{"formula": "monoclinic SnGeSb₄Te₈", "sg": "Pm, monoclinic", "xc": "SevenNet-l3i5+D3(BJ) (machine-learned potential)", "shear modulus (Hill average) [GPa]": 16.52, "Young's modulus (Hill average) [GPa]": 44.30, "Poisson's ratio (Hill average)": 0.341}
{"formula": "Hf2Zr2NbS10", "sg": "P3m1", "case": "Se substituting for S (site 4 of 10), 1 in 30", "xc": "r2SCAN+D3(BJ)", "density of states within about 0.4 eV of the Fermi level [states/eV per atom]": 0.201}
{"formula": "trigonal PbI₂", "sg": "P3m1, trigonal", "case": "two-dimensional structure, number of layers: 1", "xc": "DFT-HSE06", "remark": "doubtful: it includes the strain energy of another functional's geometry", "energy of formation [eV per atom]": -0.82}
{"formula": "Ga6P3As2Sb", "sg": "Cm", "case": "Ge substituting for As (site 2 of 2), 1 in 6", "xc": "DFT-HSE06", "substitution energy [eV]": 1.53}
{"formula": "rhombohedral Ni₂MoSi₃", "sg": "R3m, rhombohedral", "case": "(112̄0) surface plane, 3.7 Å thin film", "xc": "DFT-r2SCAN", "work function [eV]": 4.67}
{"formula": "sodalite-type Al₆Ca₄O₁₃", "case": "S(O) (3-fold site), doped with 3.85% sulfur", "xc": "DFT-PBEsol", "lattice constant a [Å]": 8.838, "mean distance from the doped site to its 2 nearest neighbours [Å]": 2.232, "change in volume per atom [%]": 1.782}
{"formula": "κ-Co3AlC", "sg": "Pm-3m", "xc": "DFT-PBEsol", "lattice constant a [Å]": 3.679}
{"formula": "HfSn2S6", "sg": "P-3m1", "case": "Br substituting for S (site 1 of 3), 1 in 24", "xc": "rev-vdW-DF2", "substitution energy [eV]": -0.04}
{"formula": "CaIr2O6", "sg": "P-31m", "case": "(10-11) surface, 9.9 Å film", "xc": "MVS", "remark": "doubtful", "ionization potential [eV]": 5.49}
{"formula": "monoclinic ZnPtSr₂", "sg": "P2₁/m, monoclinic", "case": "(100) surface plane, 5.8 Å thin film", "xc": "r2SCAN+SOC", "work function [eV]": 2.97}
{"formula": "VMoNbS6", "sg": "Cm", "case": "sheet, 2 layers", "xc": "DFT (LDA)", "density of states within about 0.2 eV of the Fermi level [states/eV per atom]": 0.428}
{"formula": "ilmenite-type ZnSiO₃", "sg": "R3̄, rhombohedral", "case": "Cr(Si), 1 out of 8", "xc": "DFT-HSE06", "calculated gap between filled and empty levels [eV]": 2.338, "net spin moment of the cell [μB]": 2, "largest spin moment on one atom [μB]": 2.034}
{"formula": "monoclinic Ti₆Zr₂Si₇Ge", "sg": "Cm, monoclinic", "case": "V(Si) (q = 0) (site 1 of 5), cell size N_atoms = 32", "xc": "DFT (LDA)", "density of states within about 0.4 eV of the Fermi level [states/eV per atom]": 0.540}
{"formula": "AgZn2GaS4", "case": "(100) film, about 11 Å thick ({110} on the underlying tetragonal axes)", "xc": "HISS+SOC", "calculated smallest direct gap [eV]": 3.172}
{"formula": "monoclinic W₈Nb₂Ta", "sg": "C2/m, monoclinic", "case": "(001) surface plane, 13.7 Å thin film", "xc": "r2SCAN+rVV10", "surface energy [J/m²]": 4.05}
{"formula": "tetragonal AlLa₂Mg", "sg": "P4/mmm, tetragonal", "case": "(110) surface plane, 5.3 Å thin film", "xc": "DFT-PBEsol", "calculated band gap [eV]": 0.00}
{"formula": "ZnTe", "case": "Ru(Zn), 1 out of 16", "xc": "DFT-PBEsol", "substitution energy [eV]": 3.08}
{"formula": "orthorhombic ZrHfO₄", "sg": "Pmn2₁, orthorhombic", "xc": "MACE-MPA-0 (machine-learned potential)", "energy of mixing from HfO2 and ZrO2 in the Pnma structure [meV/atom]": -0.590}
{"formula": "rhombohedral Ca₅Sr₃", "sg": "R3̄m, rhombohedral", "case": "(112̄0) surface plane, 6.0 Å thin film", "xc": "optB88-vdW", "work function [eV]": 2.57}
{"formula": "tetragonal Zn₇NiY₂", "sg": "P4̄m2, tetragonal", "case": "Znᵢ (q = 0), cell size N_atoms = 30", "xc": "DFT-r2SCAN", "largest shift of a host atom [Å]": 2.233}
{"formula": "orthorhombic CsH₂I", "sg": "Pmmn, orthorhombic", "xc": "mTASK", "remark": "doubtful", "hole mass (harmonic mean over directions) [m_e]": 2.544}
{"formula": "Ba2InGa3", "sg": "Fmmm", "xc": "DFT-HSE06", "density of states within about 0.4 eV of the Fermi level [states/eV per atom]": 0.467}
{"formula": "Sr2NbO4", "sg": "I4/mmm", "case": "neutral O vacancy (next to 1 Nb), 35-atom cell", "xc": "r2SCAN+D3(BJ)", "density of states within about 0.4 eV of the Fermi level [states/eV per atom]": 0.299}
{"formula": "trigonal Hf₂CN₄", "sg": "P3̄m1, trigonal", "case": "(112̄0) surface plane, 8.8 Å thin film", "xc": "mTASK", "electron affinity [eV]": 1.52}
{"formula": "BaInAgSSe2", "sg": "Cmcm", "xc": "MS0", "remark": "doubtful: it includes the strain energy of another functional's geometry", "energy of formation [eV per atom]": -0.97}
{"formula": "orthorhombic MnB", "sg": "Cmcm, orthorhombic", "case": "Re(Mn), 1 out of 12", "xc": "DFT-HSE06", "density of states within about 0.4 eV of the Fermi level [states/eV per atom]": 0.265, "spin polarisation near the Fermi level [%]": -25.10, "net spin moment of the cell [μB]": 33.72, "largest spin moment on one atom [μB]": 3.329}
{"formula": "tetragonal In₄AuTi₅", "sg": "P4/mmm, tetragonal", "xc": "DFT-PBEsol", "remark": "without LO-TO splitting", "top optical phonon [cm⁻¹]": 239}
{"formula": "AgCuAl", "sg": "P21/m", "case": "(100) surface, 8.2 Å film", "xc": "DFT-r2SCAN", "calculated band gap [eV]": 0.00}
{"formula": "monoclinic S", "sg": "C2/c, monoclinic", "xc": "HSE06+D3(BJ)", "mean electron mass [electron masses]": 0.42}
{"formula": "tetragonal Pt₂Ta", "sg": "I4/mmm, tetragonal", "case": "(001) surface plane, 8.4 Å thin film", "xc": "r2SCAN+SOC", "density of states within about 0.2 eV of the Fermi level [states/eV per atom]": 0.746}
{"formula": "monoclinic Pb₂Mg₂S₃Se", "sg": "Pm, monoclinic", "case": "Br(S) (site 3 of 3), 1 out of 12", "xc": "DFT-HSE06", "calculated widest gap near the Fermi level [eV]": 1.162, "calculated gap between filled and empty levels [eV]": 0.000}
{"formula": "PtCoSe₄", "case": "two-dimensional structure", "xc": "DFT (LDA)", "density of states within about 0.4 eV of the Fermi level [states/eV per atom]": 0.821}